Computed values

Q: What does DFT (r2SCAN) give for wurtzite MgS (P63mc)?
A: The formation energy from the elements is -1.66 eV atom⁻¹.
In the lab, MgS (Fm-3m) shows a formation enthalpy of -82.2 kcal/mol (marked doubtful in source).

Q: What does DFT (r2SCAN) give for NaCu4S4 (P-3m1)?
A: The formation energy from the elements is -0.48 eV atom⁻¹.

Task: estimate the r2SCAN+rVV10 result for La2RuI2 (P-3m1).
Answer: formation energy from the elements -1.00 eV atom⁻¹

Task: estimate the DFT (r2SCAN) result for PbCdOCl2 (P21/c).
Answer: formation energy from the elements -1.39 eV atom⁻¹